First-principles data

| compound | symmetry | system | functional | remark | magnetic moment per atom [Bohr magnetons per atom] |
|---|---|---|---|---|---|
| SrFeO6I(11-20) surface | P312, No. 149 | 10.4-Å-thick slab | HISS | not the ground state | 0.44 |
| Cr4AgZnTe4Se4 | Imm2, No. 44 | - | DFT-r2SCAN | - | 0.82 |
| Mn3N2 | R-3c | (0001) surface, 6.8 Å film | AM05 | - | 0.99 |
| Ti-Zn-Al compound Ti5Zn4Al | P4/mmm, No. 123 | - | DFT (LDA) | - | 0.00 |
| indium chromium sulfide (InCrS3) | Cmc21, No. 36 | 2D slab, layer count 2 | HSE12s | - | 0.60 |
| Ru-Ir-Co compound RuIr3Co | C2/m, No. 12 | - | vdW-DF2 | - | 0.35 |
| Rh-Co compound Rh7Co2 | P-31m, No. 162 | (10-10)-oriented surface, 7.9-Å-thick slab | DFT-r2SCAN | not the ground state | 0.90 |
| sodium lithium chromium oxide (NaLi2CrO4) | I-42m, No. 121 | (100)-oriented surface, 10.0-Å-thick slab | WC | - | 0.12 |
| KNaSmTaO5(100) surface | P4/nmm, No. 129 | 8.5-Å-thick slab | DFT-PBEsol | - | 0.56 |
| protactinium(IV) chloride(001) surface | I41/amd, No. 141 | 13.1-Å-thick slab | DFT-PBEsol | - | 0.20 |
| Fe2Co3 | R-3m | (0001) surface, 4.0 Å film | DFT-HSE06 | - | 2.41 |
| Sc4FeRh3 | I4/mmm | (100) surface, 11.2 Å film | DFT-r2SCAN | doubtful: the cell isn't fully relaxed | 0.20 |
| Tl2CrF6 | P-3m1 | - | DFT-HSE06 | - | 0.22 |
| Ca4Mg3CoS8 | Fmm2 | - | DFT-r2SCAN | - | 0.19 |
| potassium titanium oxide (KTi3O6) | P21/m, No. 11 | - | DFT-PBEsol | - | 0.09 |
| Pt-Ni-Cu compound Pt4NiCu5 | C2/m, No. 12 | - | DFT-r2SCAN | - | 0.14 |
| HfVS2TeSe | - | 2D slab | DFT-r2SCAN | - | 0.20 |
| Mg-Hf-Fe-Rh compound Mg2HfFeRh4 | P4/mmm, No. 123 | - | DFT-r2SCAN | - | 0.54 |
| La2Fe4AsPN2 | Amm2, No. 38 | - | SCAN | - | 1.24 |
| barium copper chromium telluride (BaCuCrTe3) | P21/m, No. 11 | (010)-oriented surface, 4.2-Å-thick slab | PBEsol+SOC | - | 0.50 |
| TiMnPdCd | Pmmm | - | DFT-PBEsol | doubtful | 0.28 |
| GeCr2VSe4S2 | P1 | - | DFT-r2SCAN | - | 0.75 |
| Ir-Co compound IrCo5 | Cm, No. 8 | - | vdW-DF-cx | - | 1.28 |
| NaOsOCl4 | C2/m, No. 12 | - | rev-vdW-DF2 | doubtful | 0.09 |
| manganese platinum selenide (MnPt2Se6) | C2/m, No. 12 | - | rVV10 | - | 0.34 |
| plutonium(III) iodide | Cmcm, No. 63 | - | LDA+U+SOC | doubtful: differences from other cells or methods may come from unequal k-meshes, smearings or other settings | 1.14 |
| vanadium ruthenium silicide (VRu3Si2) | P4/mmm, No. 123 | (110)-oriented surface, 8.2-Å-thick slab | rMS-RPBEl | - | 0.03 |
| chromium diboride(11-20) surface | R-3m, No. 166 | 5.8-Å-thick slab | DFT-PBEsol | - | 0.15 |
| Mn3CoSe4 | P-43m | - | DFT-r2SCAN | not the ground state | 1.94 |
| Pt2FeNi2Si2 | C2/m | - | DFT-PBEsol | - | 0.30 |
| Fe-Co-Ga compound FeCoGa | I4mm, No. 107 | (100)-oriented surface, 4.3-Å-thick slab | DFT-r2SCAN | - | 1.58 |
| Cr-Pd-Au compound CrPd2Au6 | C2/m, No. 12 | (010)-oriented surface, 7.9-Å-thick slab | TASK | not the ground state | 0.53 |